DFT results

Task: estimate the HISS+SOC result for TiTa in Pmmn.
Answer: volume 17.7 Å³ per atom

Task: estimate the r2SCAN result for AgCuAl2Se4 in Amm2.
Answer: volume 23.1 Å³ per atom

Q: What does MACE-MPA-0 (machine-learned potential) give for Nb3VO6 in P6322?
A: The volume is 12.3 Å³ per atom.

Task: estimate the PET-OMAD-S (machine-learned potential) result for IrRh6Zn in P4/mmm.
Answer: volume 13.5 Å³ per atom